First-principles data

We ran DFT (PBE) on Zr3GeO8 [Cmmm] (remark: doubtful: it includes the strain energy of another functional's geometry) and found that its enthalpy of formation is -2.84 eV/atom. We ran DFT (PBE) on alpha-dipotassium carbonate [P63/mmc] (uniaxial [0001] strain of -1.5%) and found that its strain energy per atom is 0.381 meV atom⁻¹ and its uniaxial stress σ (positive in tension) is -0.291 GPa. We ran r2SCAN meta-GGA on a sheet of Sn2SSe (remark: doubtful) and found that its E_vac − E_CBM is 3.16 eV. We ran revPBE+D3(BJ) on CdZn5S5Se [P3m1] and found that its me* is 0.16 m_e.